Computed values

We ran r²SCAN with HSE06 band edges on a F_S center in Sr2P2S6 (P21/c, monoclinic) (reduced coordinates (0.09, 0.2, 0.94), position 4e) (remark: further charges may be stable) and found that its ε(-/+) − E_v is 1.97 eV and its E_c − ε(-/+) is 2.30 eV.
When a Cu_i center in Cu3VSe4 (P-43m, cubic) is calculated with HSE06, the ε(0/+) − E_v is 0.81 eV, the E_c − ε(0/+) is 0.92 eV, the ε(-/0) − E_v is 1.05 eV and the E_c − ε(-/0) is 0.68 eV.
When an Al_Sn center in MgSnN2 (I-42d, tetragonal) is calculated with r²SCAN with HSE06 band edges (remark: further charges may be stable), the ε(-/0) − E_v is 0.71 eV and the E_c − ε(-/0) is 1.46 eV.
We ran r²SCAN with HSE06 band edges on a N_O center in ordered CuGa0.5Al0.5O2 (P-3m1, trigonal) (crystallographic site 2d, x/a = 1/3, y/b = 2/3, z/c = 0.09) (remark: further charges may be stable) and found that its ε(-/0) − E_v is 0.70 eV and its E_c − ε(-/0) is 2.19 eV.
We ran r²SCAN with HSE06 band edges on a Sn_In center in In(NO3)3 (Cc, monoclinic) and found that its ε(-/+) − E_v is 2.85 eV and its E_c − ε(-/+) is 2.45 eV.
We ran r²SCAN with HSE06 band edges on a V_Mg center in Mg2Ge3O8 (C2/m, monoclinic) and found that its ε(2-/-) − E_v is 2.42 eV and its E_c − ε(2-/-) is 2.89 eV.
When a V_Ca center in ordered Sr0.25Ca0.75O (Pm-3m, cubic) is calculated with r²SCAN with HSE06 band edges, the ε(2-/-) − E_v is 1.16 eV and the E_c − ε(2-/-) is 3.86 eV.
When an In_Cd center in CdS (P63mc, hexagonal) (Wyckoff site 2a, x = 0, y = 0, z = 0) is calculated with r²SCAN+rVV10 with HSE06 band edges, the ε(0/+) − E_v is 2.15 eV and the E_c − ε(0/+) is 0.03 eV.
When a V_Be center in ZnBe2Se3 (Cc, monoclinic) (Wyckoff site 4a, x = 0.0, y = 0.25, z = 0.5) is calculated with r²SCAN with HSE06 band edges, the ε(2-/-) − E_v is 1.34 eV and the E_c − ε(2-/-) is 2.19 eV.
When a Si_Al center in InAl2Sb3 (Cc, monoclinic) (Wyckoff site 4a, x = 0.0, y = 0.42, z = 1.0) is calculated with HSE06 (remark: further charges may be stable), the ε(-/+) − E_v is 1.48 eV and the E_c − ε(-/+) is 0.13 eV.
When a Ge_As center in Ta4Co5As5 (I-4, tetragonal) (Wyckoff position 8g (0.09, 0.21, 0.75)) is calculated with HSE06, the ε(0/+) − E_v is 0.96 eV, the E_c − ε(0/+) is 0.92 eV, the ε(-/0) − E_v is 1.13 eV and the E_c − ε(-/0) is 0.76 eV.
We ran HSE06 on a V_S center in Mg2GeS4 (Pnma, orthorhombic) (Wyckoff position 8d at (0.17, 0.52, 0.25)) (remark: further charges may be stable) and found that its ε(+/2+) − E_v is 1.11 eV, its E_c − ε(+/2+) is 2.38 eV, its ε(0/+) − E_v is 1.18 eV and its E_c − ε(0/+) is 2.32 eV.